SevenNet-0 (machine-learned potential) gives hexagonal Mo2CoNiP2 in P-62m an energy of formation of -0.6 eV per atom.